Computed values

Crystal & Symmetry & Functional & Result \\
\hline
LaMg2PtGe & I4mm & DFT-r2SCAN & occupation n_5d per La atom 2.1; occupied La 5d band center relative to the Fermi level -2.34 eV; occupation n_4f per La atom 0.2; occupied La 4f band center relative to the Fermi level -1.63 eV; occupation n_5d per Pt atom 9.3; occupied Pt 5d band center relative to the Fermi level -3.24 eV \\
ZrNiAs2 & P4/nmm & DFT-r2SCAN & occupation n_4p per As atom 3.6; occupied As 4p band center relative to the Fermi level -4.38 eV \\